DFT results

We ran LDA on Ca$_2$NiRhZn in Imm2 and found that its density of states within about 0.2 eV of the Fermi energy is 0.457 states/eV per atom.
When GeTiY in P4/nmm is calculated with r2SCAN+SOC, the density of states within about 0.2 eV of the Fermi energy is 0.931 states/eV per atom.
When Ga$_2$Ni$_2$Pb in P-3m1 is calculated with SCAN+rVV10, the density of states within about 0.2 eV of the Fermi energy is 0.244 states/eV per atom.
We ran LDA on C$_3$HfTa$_2$V$_3$ in P3m1 and found that its density of states within about 0.2 eV of the Fermi energy is 0.633 states/eV per atom.
We ran MS-PBEl on PdRuTi$_4$ in P4/mmm (-1% biaxial strain in the (001) plane) (remark: doubtful: the average over energy may be far from the value at the Fermi level itself, and can even change the other way) and found that its density of states within about 0.2 eV of the Fermi energy is 0.684 states/eV per atom.
We ran LDA on YRu2Ga3 in P6/mmm and found that its density of states within about 0.2 eV of the Fermi energy is 1.001 states/eV per atom.
When hcp Hf in P6$_3$/mmc (+1% biaxial strain in the (10-10) plane) is calculated with TPSS, the density of states within about 0.2 eV of the Fermi energy is 0.806 states/eV per atom, the mean Fermi speed is 3.909 10⁵ m/s, the orientationally averaged unscreened plasma frequency is 4.134 eV, the direction-averaged ρλ is 14.00 10⁻¹⁶ Ω m², the strain energy is 3.140 meV atom⁻¹ and the average in-plane normal stress (+ tensile, − compressive) is 2.199 GPa.
We ran TPSS on OScSe$_2$Y in P4/nmm and found that its density of states within about 0.2 eV of the Fermi energy is 0.187 states/eV per atom.